Computed values

Q: What does r2SCAN with HSE06 band edges give for ScB12 on AlGaSb2(001) (remark: this method failed its lab check)?
A: The electron barrier is 0.50 eV and the hole barrier is 0.35 eV.